Calculated properties

r²SCAN+rVV10 predicts that one Pb atom on free-standing monolayer 1T-TiS2 with two S vacancies, one in each face and as close as they can be (at the transition state for passing through) (remark: the spin state depends on the k-mesh) has a Hirshfeld moment of Pb of 0.01 μB and a net spin moment of 4 μB.